formula & case & method & remark & Arrhenius activation energy referenced to the adsorbed state at 250 °C [eV] & log k (base 10, k in s⁻¹) for the surface reaction from the adsorbed state at 250 °C & log kb (base 10, backward reaction, s⁻¹) at 250 °C & log10 of the reaction probability at 250 °C \\
\hline
amorphous SiO2 with 4.1 OH per nm² & reaction O-H* + WCl5 → O-WCl4* + HCl, 1.45 nm² cell, gas at 10 Pa & transition-state theory on HSE06-D3(BJ)//r2SCAN+rVV10 & r2SCAN+rVV10 missed its lab check on sticking probabilities; a lower path may exist; one patch of a glass that a learned potential made; the saddle may be that of another motion; the slab has a lower form & 0.61 & 7.8 & 12.0 & -0.1 \\